DFT results

r²SCAN run on orthorhombic Ag₂PtZrO₅ (#63) finished: ΔEf = -1.40 eV per atom
r²SCAN run on orthorhombic HoTi₂Al (#65) finished: ΔEf = -0.22 eV per atom
r²SCAN run on monoclinic CuIn₂Si₂N₅ (#4) finished: ΔEf = -0.56 eV per atom
r²SCAN run on tetragonal GdCu₃O₃ (#81) finished: ΔEf = -1.59 eV per atom
r²SCAN run on MnRhAl (P4/mmm) finished: ΔEf = -0.71 eV per atom
r²SCAN run on monoclinic Sc₂SnGe (#12) finished: ΔEf = -0.76 eV per atom
r²SCAN run on rhombohedral NiAl₂ZrN₄ (#160) finished: ΔEf = -1.11 eV per atom
HSEsol run on orthorhombic Na₄HgS₃ (#38) finished: ΔEf = -0.92 eV per atom
r²SCAN run on rhombohedral BaAl₂Sb₂O₇ (#155) finished: ΔEf = -2.55 eV per atom
r²SCANh run on monoclinic HgAs₂S₄ (#5) finished: ΔEf = -0.16 eV per atom
r²SCAN run on tetragonal Ba₂OsC₂ (#139) finished: ΔEf = 0.18 eV per atom
r²SCAN run on MnFe2NiGe2 (P-3m1) finished: ΔEf = -0.07 eV per atom
r²SCAN run on monoclinic W₄Zn₃ (#11) finished: ΔEf = 0.02 eV per atom
r²SCAN+U run on rhombohedral DyCrO₃ (#161) finished: ΔEf = -3.20 eV per atom
r²SCAN run on NbSn (P213) finished: ΔEf = -0.11 eV per atom
r²SCAN+D4 run on monoclinic FeV₃S₄Cl₄ (#9) finished: ΔEf = -1.28 eV per atom